Calculations on MgZnHg₄Se₆ [No. 8] with PBEsol yield an average distance from Mg to its 4 nearest neighbors of 2.573 angstrom and an average distance from Zn to its 4 nearest neighbors of 2.459 angstrom. Calculations on MgCd3Ti4N8 [P1] with HSE06 yield an average distance from Mg to its 4 nearest neighbors of 2.128 angstrom. Calculations on Be₂MgZn₅S₈ [No. 38] with HSE06 yield an average distance from Mg to its 4 nearest neighbors of 2.424 angstrom.